DFT results

| formula | space group | system | measured | theory | remark | result |
|---|---|---|---|---|---|---|
| Li₂HfMoO₆ | R3 | under uniaxial strain of -1.5% in the [0001] direction | - | HSE06@PBE | - | theoretical lowest direct band-gap energy E_dir 4.473 eV |
| Al₂PAs | R3m | - | - | WC | - | theoretical band gap 1.26 eV |
| Tl₆TeO₆ | R-3 | +2.25% strain along [1-100], no Poisson relaxation | - | DFT-PBE | - | theoretical lowest direct band-gap energy E_dir 1.614 eV |
| CdSnO3 | R32 | - | CdSnO3 (perovskite structure, Pnma): longitudinal speed of sound 6.33 km/s (polycrystal), transverse speed of sound 3.38 km/s (polycrystal) | SevenNet-l3i5 (machine-learned potential) | - | elastic modulus C44 42.69 GPa; Poisson's ratio (Voigt–Reuss–Hill average) 0.360; longitudinal sound speed in the polycrystalline material 5.338 km s⁻¹; transverse sound velocity vt of the polycrystalline aggregate 2.494 km s⁻¹; Debye temperature (elastic) 350.8 K |
| SnS₂ | I-42d | (001) in-plane biaxial strain of +1.2% | unstrained SnS2 (hexagonal, P-3m1): density 4.5 g/cm³ | DFT-PBE | - | unit cell dimension a 6.213 angstrom; unit-cell parameter c 9.725 angstrom; crystallographic density Dx 3.235 g/cm3; average distance from each atom to its closest neighbor 2.435 angstrom; minimum first-shell distance around S 2.435 angstrom; largest S–ligand distance in the first coordination shell 2.435 angstrom |
| Sc₃TiN₄ | Pm-3m | - | - | PET-MAD-S 1.6 (machine-learned potential) | without LO-TO splitting | highest Γ-point phonon frequency 546 cm^-1 |
| Li₅VSi₂O₈ | C2 | - | - | PBE+U | - | magnetic moment per atom 0.12 μB/atom |
| Ga₂ScAlN₄ | R3m | - | - | DFT-PBEsol | - | formation energy -0.92 eV/atom |
| Pb₂MgMoO₆ | I4/m | -3% (001) biaxial strain, out-of-plane dimension fixed | - | DFT (LDA) | - | theoretical lowest direct band-gap energy E_dir 2.005 eV |
| Ti₃Co₃Ge₂Si | P-62m | - | - | SCAN | - | spin polarization near EF 8.39 %; largest atomic spin magnetic moment 0.591 μB |
| HfVN₂ | P4/mmm | - | - | DFT-PBEsol | without LO-TO splitting | highest Γ-point phonon frequency 578 cm^-1 |
| Li3Cr2FeO6 | C2/m | - | - | PBE+U | - | magnetic moment per atom 0.00 μB/atom |